First-principles data

| Formula | Symmetry | Method | Calculated band gap by HISS [eV] | Calculated excess of the least direct gap over the band gap by HISS [eV] |
|---|---|---|---|---|
| BaSi₂As₂ | P4₂mc | HISS | 1.03 | 0.12 |
| CoCrN₂ | Pna2₁ | HISS | 1.71 | 0.05 |